Simulation summary

[vdW-DF3-opt1] Ca6GaAl (I4/mmm) (remark: doubtful: it includes the strain energy of another functional's geometry): formation energy = -0.19 eV/atom
[MACE-MPA-0+D3(BJ) (machine-learned potential)] Sr6SeTe5 (C2/m), I incorporated on the Te sublattice (site 1 of 3), 1/15 substitution: substitution energy = 0.08 eV